First-principles data

[LDA] Ca2HfZrS6 [Pmc21] (remark: doubtful: it includes the strain energy of another functional's geometry): ΔE_mix vs. Pnma CaZrS3 and Pnma CaHfS3 = 0.256 meV per atom